DFT results

A substitutional hydrogen impurity at the oxygen site in BaCu2O2 (No. 141) (site fraction 1/12) was studied in r²SCAN, where its substitution energy E_sub equals 4.49 eV.
Within r²SCAN, BaSrBiF2 (No. 107) (remark: doubtful: it includes the strain energy of another functional's geometry) is found to have a formation enthalpy of -2.91 eV/atom.
Within r²SCAN, BaAlInPo4 (I222) is found to have an average distance d_avg from In to the 4 nearest atoms of 2.909 Å.
A neutral Ba-on-Tl antisite (site 2 of 2) in BaSrTl2I6 (R3) (30-atom cell, from the pure elements) was studied in PBEsol+D3(BJ) (remark: doubtful: it includes the strain energy of another functional's geometry), where its E_form equals -1.50 eV.
A neutral vacancy on the zinc sublattice in Pt6ZnSb (No. 225) (32-atom simulation cell) was studied in vdW-DF2, where its density of states N(E) averaged over approximately EF ± 0.4 eV equals 0.615 states/eV per atom.
Within HSE, a substitutional cerium impurity at the tantalum site in hexagonal TaB2 (with 12.5% cerium) is found to have a density of states N(E) averaged over approximately EF ± 0.4 eV of 0.297 states/eV per atom.
Within HSE, the (100) surface plane of Pd2TeSe2S (No. 4) (12.2 Å thick film) is found to have a calculated band gap of 0.00 eV.
The (10-11) surface of Na2ThAs2 (P-3m1) (6.9 Å film) was studied in HSE, where its calculated band gap equals 0.78 eV.
Within GGA-PBEsol, a thin film exposing the (10-10) face of Nb2IrAl3 (thickness: approx. 9 Å, indexing: ordered cell) is found to have a vacuum work function of 3.98 eV.
Within HSE, neutral germanium on the cadmium site in Cd2GeSe4 (No. 121) (relative to the pure elements, supercell of 35 atoms) is found to have an E_form of 1.94 eV.
Within HSE12s, Zr4Ni7PdSb4 (No. 36) (large pair separation) is found to have a density of states N(E) averaged over approximately EF ± 0.4 eV of 0.437 states/eV per atom.
Within WC, CdSn5Te5S (No. 8) (remark: doubtful: it includes the strain energy of another functional's geometry) is found to have a formation enthalpy of -0.31 eV/atom.
A substitutional manganese impurity at the titanium site in TiRuPtAl (No. 99) (site fraction 1/8) was studied in GGA-PBEsol, where its a-axis lattice constant equals 3.114 Å, its lattice constant c equals 5.847 Å, its average bond length at the dopant site (14 nearest neighbors) equals 2.820 Å and its per-atom volume change ΔV/V0 equals -0.550 %.
Co2AgAl4 (No. 166) was studied in PBEsol+SOC, where its net spin moment equals 0.16 μB/atom.
Within AM05, a substitutional selenium impurity at the sulfur site (next to 1 Ag, 2 Y and 1 Zr) in YAgZrS4 (No. 74) (site fraction 1/16) (remark: doubtful: it includes the strain energy of another functional's geometry) is found to have a substitution energy E_sub of 0.33 eV.
The (11-20) surface plane of Ba2CaAu (No. 160) (8.9 Å thick film) was studied in GGA-PBEsol, where its vacuum work function equals 2.42 eV.
Within rev-vdW-DF2, the (100) surface plane of YPd2Sn2 (No. 129) (6.6 Å thick film) (remark: doubtful: it includes the strain energy of another functional's geometry) is found to have a surface energy σ of 1.12 J/m^2.
Within r²SCAN, a neutral vacancy on the cadmium sublattice (site 1 of 8) in Cd8S3Se5 (No. 156) (48-atom simulation cell) is found to have an avg. 1NN radial relaxation around the defect (+ outward, − inward) of -0.032 Å and a largest displacement of a host atom of 0.273 Å.
WMo3Cu2Al10 (No. 65) was studied in r²SCAN, where its a-axis lattice constant equals 7.513 Å, its lattice parameter b equals 16.43 Å and its lattice constant c equals 3.754 Å.
The (110) surface plane of HfAg4Zn5 (No. 123) (8.7 Å thick film) was studied in r²SCAN, where its average distance from each atom to its closest neighbor equals 2.700 Å, its slab thickness d between the centres of the outermost atoms equals 6.703 Å and its closest atom–atom distance equals 2.658 Å.
Within PET-MAD-S 1.6 (machine-learned potential), Ga substituting for Zn (site 2 of 4) in HgZn2SSe2 (Pm) (1 in 8) is found to have a substitution energy E_sub of 0.63 eV.
A substitutional platinum impurity at the zinc site in zinc-blende ZnTe (site fraction 1/16) was studied in CAM-B3LYP (remark: doubtful: the step to a band edge, which was taken from another method's bands, may not hold here), where its calculated largest energy gap near the Fermi level equals 2.695 eV and its calculated E_LUMO − E_HOMO equals 2.695 eV. As measured, undoped ZnTe (F-43m) has a band gap of 2.26 eV (298 K).
Within r²SCAN, SiCO4 (P1) is found to have a calculated band gap of 7.15 eV.
Within r2SCAN+rVV10, a substitutional tin impurity at the lead site in SbPbF7 (No. 2) (site fraction 1/4) is found to have a substitution energy E_sub of 0.66 eV.
Within DFT-LDA, the (010) surface of TlHfS2Cl (P21/m) (12.8 Å film) is found to have an ionization potential (IP) of 5.79 eV.
Within r2SCAN+D3(BJ), neutral tellurium on the gallium site in Ga2Te5 (No. 12) (35-site supercell, μ_Te at the Te-rich limit) is found to have an E_form of 1.12 eV.
A substitutional iron impurity at the ruthenium site (4-fold site) in Y3Ru3Ga8 (No. 12) (site fraction 1/6) was studied in HSE, where its substitution energy E_sub equals 0.58 eV.
Bi6S11I (No. 1) (mid pair) was studied in r2SCANh, where its calculated largest energy gap near the Fermi level equals 1.851 eV and its calculated E_LUMO − E_HOMO equals 1.851 eV.
Within DFT-LDA, a nanosheet of ZrPtSe4 (No. 12) (1L) (remark: doubtful: it includes the strain energy of another functional's geometry) is found to have a formation enthalpy of -0.79 eV/atom.
The (11-20) surface plane of BaAgBi (No. 194) (9.8 Å thick film) was studied in GGA-PBEsol, where its electron affinity χ equals 3.21 eV.
A substitutional sulfur impurity at the nitrogen site (next to 1 Nb, 1 Ta and 4 Ti) in Ti2TaNbN4 (No. 139) (site fraction 1/20) was studied in TM, where its density of states N(E) averaged over approximately EF ± 0.4 eV equals 0.428 states/eV per atom.
Neutral bismuth on the palladium site in Pd6BiO8 (No. 225) (30-atom simulation cell) was studied in MS1, where its density of states N(E) averaged over approximately EF ± 0.4 eV equals 0.173 states/eV per atom.